DFT results

crystal & space group & system & method & remark & result \\
\hline
hexagonal tantalum nitride (TaN) & No. 187 & free-standing 1.23 nm diameter [10-10] nanowire, periodic Ta28N28 cell of 56 atoms, current parallel to the wire, at 300 K & DFT-r2SCAN & not checked against measurements; magnetic here, unlike the bulk, perhaps spuriously; very sensitive to the Fermi level; another spin state competes; the k-mesh may miscount a channel & Sharvin conductance 1.28 G₀; ballistic conductance normalised to cross-sectional area 0.0834 ×10¹⁵ S/m²; ballistic conductance per area normalized to the bulk value 2.33; conductivity relative to bulk at the same constant relaxation time 0.709; majority-spin fraction of the ballistic conductance 75 % \\
orthorhombic titanium monosilicide (TiSi) & No. 62 & free-standing 0.45 nm diameter [010] nanowire, periodic Ti2Si2 cell of 4 atoms, current parallel to the wire, at 300 K & RPBE on rescaled r2SCAN geometries & not checked against measurements; a lower magnetic state may have been missed & G_ball (ΔE_F = -0.2 eV) 2.24 G₀; G_ball (ΔE_F = -0.1 eV) 1.82 G₀; G_ball (ΔE_F = +0.1 eV) 1.90 G₀; G_ball (ΔE_F = +0.2 eV) 2.00 G₀ \\
orthorhombic Ru2Si & No. 62 & free-standing 0.45 nm diameter [010] nanowire, periodic Ru3Si2 cell of 5 atoms, current parallel to the wire, at 300 K & PBEsol on rescaled r2SCAN geometries & not checked against measurements & G_ball (ΔE_F = -0.2 eV) 1.59 G₀; G_ball (ΔE_F = -0.1 eV) 1.72 G₀; G_ball (ΔE_F = +0.1 eV) 2.56 G₀; G_ball (ΔE_F = +0.2 eV) 2.32 G₀ \\
hexagonal molybdenum phosphide (MoP) & No. 187 & free-standing 0.95 nm diameter [2-1-10] nanowire, periodic Mo8P8 cell of 16 atoms, current parallel to the wire, at 300 K & PBEsol on rescaled r2SCAN geometries & not checked against measurements & Sharvin conductance 4.89 G₀; ballistic conductance normalised to cross-sectional area 0.539 ×10¹⁵ S/m²; ballistic conductance per area normalized to the bulk value 0.858; conductivity relative to bulk at the same constant relaxation time 0.389; majority-spin fraction of the ballistic conductance 50 % \\
cubic nickel disilicide (NiSi2) & No. 225 & free-standing 1.66 nm diameter [100] nanowire, periodic Ni30Si60 cell of 90 atoms, current parallel to the wire, at 300 K & RPBE on rescaled r2SCAN geometries & not checked against measurements; the k-mesh may miscount a channel & Sharvin conductance 9.83 G₀; ballistic conductance normalised to cross-sectional area 0.339 ×10¹⁵ S/m²; ballistic conductance per area normalized to the bulk value 0.596; conductivity relative to bulk at the same constant relaxation time 0.246 \\
cubic silver (Ag) & No. 225 & free-standing 0.46 nm diameter [100] nanowire, 4 atoms/cell, 300 K, I ∥ wire axis & PBEsol on rescaled r2SCAN geometries & not checked against measurements & G_ball (ΔE_F = -0.2 eV) 2.97 G₀; G_ball (ΔE_F = -0.1 eV) 3.00 G₀; G_ball (ΔE_F = +0.1 eV) 3.00 G₀; G_ball (ΔE_F = +0.2 eV) 3.04 G₀ \\
NbAs & I41md & free-standing 0.43 nm diameter [110] nanowire, 4 atoms per repeat, as Nb2As2, 300 K, current along the wire & PBEsol on rescaled r2SCAN geometries & not checked against measurements & G_ball (ΔE_F = -0.2 eV) 1.62 G₀; G_ball (ΔE_F = -0.1 eV) 1.51 G₀; G_ball (ΔE_F = +0.1 eV) 2.20 G₀; G_ball (ΔE_F = +0.2 eV) 2.07 G₀ \\
orthorhombic nickel monosilicide (NiSi) & No. 62 & free-standing 1.09 nm diameter [100] nanowire, periodic Ni20Si20 cell of 40 atoms, current parallel to the wire, at 300 K & PBEsol on rescaled r2SCAN geometries & not checked against measurements; partly reconstructed from the ideal cut & Sharvin conductance 3.97 G₀; ballistic conductance normalised to cross-sectional area 0.332 ×10¹⁵ S/m²; ballistic conductance per area normalized to the bulk value 0.508; conductivity relative to bulk at the same constant relaxation time 0.205 \\
tetragonal copper dialuminide (CuAl2) & No. 140 & free-standing 0.49 nm diameter [110] nanowire, periodic Al7Cu4 cell of 11 atoms, current parallel to the wire, at 300 K & DFT-r2SCAN & not checked against measurements; partly reconstructed from the ideal cut; very sensitive to the Fermi level & Sharvin conductance 1.29 G₀; ballistic conductance normalised to cross-sectional area 0.536 ×10¹⁵ S/m²; ballistic conductance per area normalized to the bulk value 0.612; conductivity relative to bulk at the same constant relaxation time 0.442 \\
cubic titanium nitride (TiN) & No. 225 & free-standing 0.83 nm diameter [100] nanowire, periodic Ti12N12 cell of 24 atoms, current parallel to the wire, at 300 K & DFT-r2SCAN & not checked against measurements & Sharvin conductance 7.97 G₀; ballistic conductance normalised to cross-sectional area 1.15 ×10¹⁵ S/m²; ballistic conductance per area normalized to the bulk value 1.02; conductivity relative to bulk at the same constant relaxation time 0.908 \\
orthorhombic titanium disilicide (TiSi2) & No. 70 & free-standing 0.57 nm diameter [010] nanowire, a shortest and c longest, Ti5Si10 per period, 15 atoms in total, 300 K, current parallel to the wire & DFT-r2SCAN & not checked against measurements; partly reconstructed from the ideal cut & G_ball (ΔE_F = -0.2 eV) 0.941 G₀; G_ball (ΔE_F = -0.1 eV) 0.274 G₀; G_ball (ΔE_F = +0.1 eV) 0.171 G₀; G_ball (ΔE_F = +0.2 eV) 1.41 G₀ \\
tetragonal molybdenum disilicide (MoSi2) & No. 139 & free-standing 0.44 nm diameter [001] nanowire, periodic Mo3Si6 cell of 9 atoms, current parallel to the wire, at 300 K & RPBE on rescaled r2SCAN geometries & not checked against measurements; partly reconstructed from the ideal cut & Sharvin conductance 1.59 G₀; ballistic conductance normalised to cross-sectional area 0.789 ×10¹⁵ S/m²; ballistic conductance per area normalized to the bulk value 6.05; conductivity relative to bulk at the same constant relaxation time 5.43; majority-spin fraction of the ballistic conductance 33 % \\
cubic ruthenium monosilicide (RuSi) & No. 221 & free-standing 0.48 nm diameter [110] nanowire, periodic Ru3Si3 cell of 6 atoms, current parallel to the wire, at 300 K & PBEsol on rescaled r2SCAN geometries & not checked against measurements & G_ball (ΔE_F = -0.2 eV) 2.91 G₀; G_ball (ΔE_F = -0.1 eV) 1.57 G₀; G_ball (ΔE_F = +0.1 eV) 1.06 G₀; G_ball (ΔE_F = +0.2 eV) 1.30 G₀ \\
cubic cobalt aluminide (CoAl) & No. 221 & free-standing 0.96 nm diameter [100] nanowire, periodic Al9Co9 cell of 18 atoms, current parallel to the wire, at 300 K & DFT-PBEsol & not checked against measurements & G_ball (ΔE_F = -0.2 eV) 8.20 G₀; G_ball (ΔE_F = -0.1 eV) 7.52 G₀; G_ball (ΔE_F = +0.1 eV) 6.67 G₀; G_ball (ΔE_F = +0.2 eV) 6.61 G₀ \\
hexagonal tungsten carbide (WC) & No. 187 & free-standing 1.06 nm diameter [0001] nanowire, periodic W12C12 cell of 24 atoms, current parallel to the wire, at 300 K & PBEsol on rescaled r2SCAN geometries & not checked against measurements; functionals differ widely on its moments & G_ball (ΔE_F = -0.2 eV) 10.3 G₀; G_ball (ΔE_F = -0.1 eV) 8.51 G₀; G_ball (ΔE_F = +0.1 eV) 9.99 G₀; G_ball (ΔE_F = +0.2 eV) 9.85 G₀ \\
cubic molybdenum (Mo) & No. 229 & free-standing 1.26 nm diameter [100] nanowire, 25 atoms/cell, 300 K, I ∥ wire axis & RPBE on rescaled r2SCAN geometries & not checked against measurements & G_ball (ΔE_F = -0.2 eV) 22.4 G₀; G_ball (ΔE_F = -0.1 eV) 21.7 G₀; G_ball (ΔE_F = +0.1 eV) 18.8 G₀; G_ball (ΔE_F = +0.2 eV) 17.8 G₀ \\
cubic gold (Au) & No. 225 & free-standing 0.77 nm diameter [111] nanowire, 19 atoms/cell, 300 K, I ∥ wire axis & RPBE on rescaled r2SCAN geometries & not checked against measurements; partly reconstructed from the ideal cut & G_ball (ΔE_F = -0.2 eV) 3.05 G₀; G_ball (ΔE_F = -0.1 eV) 3.16 G₀; G_ball (ΔE_F = +0.1 eV) 4.17 G₀; G_ball (ΔE_F = +0.2 eV) 5.62 G₀ \\
cubic tantalum (Ta) & No. 229 & free-standing 0.65 nm diameter [100] nanowire, 6 atoms/cell, 300 K, I ∥ wire axis & PBEsol on rescaled r2SCAN geometries & not checked against measurements & Sharvin conductance 7.35 G₀; ballistic conductance normalised to cross-sectional area 1.76 ×10¹⁵ S/m²; ballistic conductance per area normalized to the bulk value 0.952; conductivity relative to bulk at the same constant relaxation time 0.893 \\
cubic AlPt & No. 198 & free-standing 0.95 nm diameter [110] nanowire, periodic Al17Pt17 cell of 34 atoms, current parallel to the wire, at 300 K & PBEsol + non-self-consistent spin-orbit coupling on rescaled r2SCAN geometries & not checked against measurements; partly reconstructed from the ideal cut; very sensitive to the Fermi level & G_ball (ΔE_F = -0.2 eV) 2.17 G₀; G_ball (ΔE_F = -0.1 eV) 2.12 G₀; G_ball (ΔE_F = +0.1 eV) 1.80 G₀; G_ball (ΔE_F = +0.2 eV) 1.98 G₀ \\
IrAl & Pm-3m & free-standing 0.81 nm diameter [111] nanowire, 20 atoms per repeat, as Al10Ir10, 300 K, current along the wire & DFT-r2SCAN & not checked against measurements; very sensitive to the Fermi level & Sharvin conductance 2.77 G₀; ballistic conductance normalised to cross-sectional area 0.414 ×10¹⁵ S/m²; ballistic conductance per area normalized to the bulk value 1.35; conductivity relative to bulk at the same constant relaxation time 0.432 \\
orthorhombic platinum silicide (PtSi) & No. 62 & free-standing 0.74 nm diameter [100] nanowire, periodic Pt8Si8 cell of 16 atoms, current parallel to the wire, at 300 K & PBEsol on rescaled r2SCAN geometries & not checked against measurements; partly reconstructed from the ideal cut; gapped, so only thermal carriers conduct and the value is very unsure & Sharvin conductance 0.275 G₀; ballistic conductance normalised to cross-sectional area 0.0500 ×10¹⁵ S/m²; ballistic conductance per area normalized to the bulk value 0.111; conductivity relative to bulk at the same constant relaxation time 0.0216 \\
Ru & P63/mmc & free-standing 1.51 nm diameter [2-1-10] nanowire, 36 atoms per repeat, 300 K, current along the wire & RPBE on rescaled r2SCAN geometries & not checked against measurements; functionals differ widely on its moments; its moments gain little, and may vanish with more k-points; the k-mesh may miscount a channel & G_ball (ΔE_F = -0.2 eV) 32.6 G₀; G_ball (ΔE_F = -0.1 eV) 35.1 G₀; G_ball (ΔE_F = +0.1 eV) 30.1 G₀; G_ball (ΔE_F = +0.2 eV) 28.3 G₀ \\
tetragonal tungsten disilicide (WSi2) & No. 139 & free-standing 0.46 nm diameter [100] nanowire, periodic W2Si2 cell of 4 atoms, current parallel to the wire, at 300 K & PBEsol on rescaled r2SCAN geometries & not checked against measurements; the relaxation wasn't fully converged; functionals differ widely on its moments & Sharvin conductance 3.96 G₀; ballistic conductance normalised to cross-sectional area 1.84 ×10¹⁵ S/m²; ballistic conductance per area normalized to the bulk value 13.5; conductivity relative to bulk at the same constant relaxation time 13.4 \\
cubic scandium trialuminide (Al3Sc) & No. 221 & free-standing 2.16 nm diameter [100] nanowire, periodic Al66Sc22 cell of 88 atoms, current parallel to the wire, at 300 K & RPBE on rescaled r2SCAN geometries & not checked against measurements; the k-mesh may miscount a channel & G_ball (ΔE_F = -0.2 eV) 21.2 G₀; G_ball (ΔE_F = -0.1 eV) 17.9 G₀; G_ball (ΔE_F = +0.1 eV) 19.3 G₀; G_ball (ΔE_F = +0.2 eV) 18.8 G₀ \\